Calculations on the reaction TiCl4 → TiCl3* + Cl* (dissociative adsorption) on bare WO3(001) in the monoclinic phase (1.08 nm² cell) with r²SCAN+rVV10 yield a length of the newly formed Ti-O bond in the product of 1.78 angstrom and a length of the newly formed Cl-W bond in the product of 2.41 angstrom.